## Hf₃Ga₂ (space group P4/mbm, No. 127), (001) plane strained biaxially by +1%
PET-OMAD-S (machine-learned potential) results
volume: 19.0 Å³ per atom